DFT (PBE) run on SnReS4, two-dimensional (2D) nanosheet finished: mean nearest-neighbor separation = 2.436 Å, z_max − z_min of the atomic positions = 3.151 Å, lattice parameter a = 3.320 Å, b = 6.286 Å, mean distance d_avg of the 6 nearest atoms from the Re site = 2.404 Å
DFT (PBE) run on cubic CsRbTiCl6 (F-43m), lattice parameters set to CsRbZrCl6 values finished: mean nearest-neighbor separation = 2.677 Å, mean distance d_avg of the 6 nearest atoms from the Ti site = 2.368 Å
DFT (r2SCAN) run on monoclinic SnSi2Ge3 (Cc), +1.5% equibiaxial strain in (001), other strain components zero finished: mean nearest-neighbor separation = 2.456 Å, minimum first-shell coordination distance d_min of Sn = 2.614 Å, maximum distance from Sn to its first-shell neighbors = 2.661 Å
DFT (PBE) run on rhombohedral BiRuO3 (R3c), under uniaxial strain of +1.5% in the [0001] direction, other dimensions fixed finished: mean nearest-neighbor separation = 2.137 Å, minimum first-shell coordination distance d_min of O = 2.073 Å, maximum distance from O to its first-shell neighbors = 2.083 Å